| compound | space group | case | theory | remark | result |
|---|---|---|---|---|---|
| wurtzite-type AlN with magnesium substituted on 16.7% and tantalum on 8.33% of the cation sites | - | (0001) film at +2% biaxial strain, one quasi-random Al36Mg8Ta4N48 cell | r2SCAN+rVV10 | - | density 3.941 g/cm³; effective frequency of polar phonons polarised perpendicular to c 605 cm⁻¹; effective polar phonon frequency (∥ c) 537 cm⁻¹ |
| wurtzite-type AlN with gadolinium substituted on 16.7% of the cation sites | - | (0001) film at +2% biaxial strain, one quasi-random Al40Gd8N48 cell | r2SCAN+rVV10 | - | density 4.413 g/cm³; effective frequency of polar phonons polarised perpendicular to c 564 cm⁻¹; effective polar phonon frequency (∥ c) 498 cm⁻¹ |
| polar orthorhombic (Pca21) HfO₂ with Si on 9.38% of the cation sites | - | stress-free, one quasi-random Hf29Si3O64 cell | r2SCAN+rVV10 | the polar phase is strongly distorted | density 9.918 g/cm³ |
| P21/c monoclinic phase of HfO₂ with Ga dopants on 12.5% of cation sites and Ta co-dopants on 12.5% | - | stress-free, one quasi-random Hf24Ga4Ta4O64 cell | r2SCAN+rVV10 | - | density 9.757 g/cm³; effective frequency of the polar lattice vibrations 333 cm⁻¹ |
| polar orthorhombic (Pca21) HfO2 with Ti on 6.25% of the cation sites | - | (001) film at -3% biaxial strain, one quasi-random Hf30Ti2O64 cell | r2SCAN+rVV10 | - | density 10.665 g/cm³; effective frequency of the polar lattice vibrations 333 cm⁻¹ |
| wurtzite AlN with Mg on 12.5% of the cation sites and W on 4.17% of the cation sites | - | stress-free, one quasi-random Al40Mg6W2N48 cell | r2SCAN+rVV10 | - | density 3.635 g/cm³; effective frequency of polar phonons polarised perpendicular to c 630 cm⁻¹; effective polar phonon frequency (∥ c) 558 cm⁻¹ |
| crystalline SbF₃ | - | molecular crystal, space group Ama2, 2 formula units per primitive cell | rev-vdW-DF2 | the crystal's bond lengths may be wrong, to judge by measurements | density 4.658 g/cm³; smallest unit cell dimension 4.849 Å; second-largest lattice constant 7.149 Å; maximum cell length 7.354 Å; lowest optical phonon frequency at Γ 68 cm⁻¹ |
| ZrO₂ in the tetragonal P42/nmc structure with Ca replacing 3.12% of the cations, charge-balanced by vacancies on 1.56% of the O sites | - | clamped to the polar phase's (001) plane at -3% biaxial strain, in its own lowest orientation, one quasi-random Zr31CaO63 cell | r2SCAN+rVV10 | - | density 6.113 g/cm³; effective frequency of the polar lattice vibrations 245 cm⁻¹ |
| tetragonal (P42/nmc) Hf0.5Zr0.5O2 with Sr on 3.12% of the cation sites and compensating vacancies on 1.56% of the O sites | - | clamped to the polar phase's (001) plane at -3% biaxial strain, in its own lowest orientation, one quasi-random Zr16Hf15SrO63 cell | r2SCAN+rVV10 | - | density 8.291 g/cm³; effective frequency of the polar lattice vibrations 205 cm⁻¹ |
| amorphous Ru₅₀Zr₅₀ | - | without spin | RPBE on rescaled r2SCAN cells | not checked against measurements; a learned potential made the glass | density 8.55 g/cm³ |
| crystalline Ru₃(CO)₁₀(NO)₂ | - | molecular crystal, space group P21/c, 4 formula units per primitive cell | rev-vdW-DF2 | the crystal wasn't fully relaxed | density 2.515 g/cm³; unit-cell length along the unique axis 25.975 Å |
| HfO₂ in the tetragonal P42/nmc structure with Nd replacing 12.5% of the cations, charge-balanced by vacancies on 3.12% of the O sites | - | stress-free, one quasi-random Hf28Nd4O62 cell | r2SCAN+rVV10 | the tetragonal cell is distorted, and is tetragonal only on average | density 10.071 g/cm³ |
| noncentrosymmetric orthorhombic Pca2₁ polymorph of Hf₀.₅Zr₀.₅O₂ | - | (101) film at 0% biaxial strain, one quasi-random Hf16Zr16O64 cell | r2SCAN+rVV10 | - | density 8.274 g/cm³; effective frequency of the polar lattice vibrations 310 cm⁻¹ |
| HfSi2 | Cmcm | randomly placed Hf atoms on Si sites, 5.9 per 100 lattice sites, or 9% of the Si sites | PBEsol | many defects may have changed form on relaxing; a cell changed shape, which a film might not allow | density 8.79 g/cm³; volume dilatation referred to a perfect lattice of as many sites (uncertain by no less than 0.5 percentage points) 3.6 % |
| Ni₂Si | Pnma | randomly placed Ni vacancies, 12.0 per 100 lattice sites, or 18% of the Ni sites | PBEsol | - | density 6.82 g/cm³; volume dilatation referred to a perfect lattice of as many sites (uncertain by no less than 0.5 percentage points) -4.6 % |
| tetragonal (P42/nmc) Hf0.5Zr0.5O2 with Si on 6.25% of the cation sites | - | clamped to the polar phase's (111) plane at -3% biaxial strain, in its own lowest orientation, one quasi-random Hf15Zr15Si2O64 cell | r2SCAN+rVV10 | the tetragonal cell is distorted, and is tetragonal only on average | density 7.986 g/cm³; effective frequency of the polar lattice vibrations 297 cm⁻¹ |
| TaC | Fm3̄m | randomly placed N atoms on C sites, 12.0 per 100 lattice sites, or 24% of the C sites | PBEsol | - | density 14.8 g/cm³; volume dilatation referred to a perfect lattice of as many sites (uncertain by no less than 0.5 percentage points) -0.8 % |
| Pca2₁ Hf₀.₅Zr₀.₅O₂ with 6.25% La on cation sites, compensated by vacancies on 1.56% of O sites | - | (111) film at +3% biaxial strain, one quasi-random Hf15Zr15La2O63 cell | r2SCAN+rVV10 | - | density 7.844 g/cm³; effective frequency of the polar lattice vibrations 226 cm⁻¹ |
| WC | P6̄m2 | randomly placed O atoms on C sites, 2.9 per 100 lattice sites, or 6% of the C sites | PBEsol | - | density 15.8 g/cm³; volume dilatation referred to a perfect lattice of as many sites (uncertain by no less than 0.5 percentage points) -0.1 % |
| Pca2₁ HfO₂ with 12.5% Tb on cation sites, compensated by vacancies on 3.12% of O sites | - | stress-free, one quasi-random Hf28Tb4O62 cell | r2SCAN+rVV10 | - | density 10.116 g/cm³; effective frequency of the polar lattice vibrations 289 cm⁻¹ |
| wurtzite-type GaN with magnesium substituted on 4.17% and niobium on 2.08% of the cation sites | - | stress-free, one quasi-random Ga45Mg2NbN48 cell | r2SCAN+rVV10 | - | density 5.984 g/cm³; effective frequency of polar phonons polarised perpendicular to c 549 cm⁻¹; effective polar phonon frequency (∥ c) 520 cm⁻¹ |
| w-AlN with 25% La on the cation sublattice, ordered as complete columns parallel to c | - | stress-free, Al36La12N48 cell | r2SCAN+rVV10 | - | density 4.586 g/cm³; effective frequency of polar phonons polarised perpendicular to c 461 cm⁻¹; effective polar phonon frequency (∥ c) 434 cm⁻¹ |
| wurtzite Al0.67Sc0.33N with Mg on 4.17% of the cation sites and O on 4.17% of the anion sites | - | stress-free, one quasi-random Al30Sc16Mg2N46O2 cell | r2SCAN+rVV10 | - | density 3.376 g/cm³; effective frequency of polar phonons polarised perpendicular to c 611 cm⁻¹; effective polar phonon frequency (∥ c) 464 cm⁻¹ |
| polar orthorhombic (Pca21) ZrO₂ with Y on 12.5% of the cation sites and compensating vacancies on 3.12% of the O sites, with the dopants filling adjacent cation planes in turn, normal to the polar phase's b axis | - | stress-free, Zr28Y4O62 cell | r2SCAN+rVV10 | the polar phase is strongly distorted | density 5.875 g/cm³; effective frequency of the polar lattice vibrations 274 cm⁻¹ |